Computed values

Cs₂CdVF₆ (Fm3̄m, no. 225)
functional: r²SCAN+U
volume: 17 Å³ per atom